Simulation summary

| Crystal | Space group | Theory | Average electron effective mass [mₑ] |
|---|---|---|---|
| NaO$_3$Cl | P2$_1$/m | GGA-PBEsol | 2.41 |